DFT results

the gas-phase dissociation GaMe2(OMe) → GaMe2 + OCH3 was studied in ωB97M-V//ωB97X-D3(BJ) (remark: not checked against measurements), where its bond dissociation energy at 0 K equals 4.02 eV.

Within PBEsol on rescaled r2SCAN geometries, an isolated [100] nanowire with a diameter of 0.64 nm, made of nickel monosilicide (space group #62) (14 atoms per repeat, as Ni7Si7) (remark: this method missed its lab check on elements' work functions; partly reconstructed from the ideal cut) is found to have a work function of 4.74 eV.

Ta segregated at the Σ9 (221)[1-10] symmetric tilt grain boundary in fcc Cu (most stable site, one solute atom per 0.77 nm²) was studied in DFT-r2SCAN, where its shortest Ta-Cu distance from the solute equals 2.45 Å, its Bader charge of the Ta solute equals 1.25 e and its Voronoi volume of the Ta solute equals 13.8 Å³.

An O atom (bonded to 1 In and 3 Zn at 1.93 to 2.15 Å) in amorphous InZnO_x (In/Zn = 1/3) (defect-free, quenched sample 1) was studied in r2SCAN with semicore states (remark: such values missed their lab check; a learned potential made the glass), where its quadrupole coupling C_Q of ¹⁷O equals 1.77 MHz.